Computed values

Crystal  System  Functional  Remark  Isotropic component of the aluminum-27 hyperfine interaction [MHz]  Axial part b of the aluminum-27 hyperfine interaction (A∥ = A_iso + 2b) [MHz]
aluminium nitride (AlN)  W_Al center, charge +2, spin 1/2, about Cs symmetry, nucleus: Al with 4 N at 1.85 to 1.94 Å, 3.21 Å from the atom with the most spin, mean of 2 alike  PBEsol on HSE06 geometries  the isotropic part lacks core polarization  26.9  2.31